First-principles data

SrZnAl2O5 (C2)
functional: SevenNet-0+D3(BJ) (machine-learned potential)
volume per atom: 12 Å^3/atom

monoclinic CaIn4Bi2 intermetallic (C2/m, #12)
functional: r2SCAN
volume per atom: 29 Å^3/atom

orthorhombic magnesium zinc oxide (Mg2ZnO3) (Immm, #71)
functional: SevenNet-l3i5 (machine-learned potential)
volume per atom: 11 Å^3/atom

monoclinic Mg4SSe3 (Cm, #8)
functional: r2SCAN
volume per atom: 25 Å^3/atom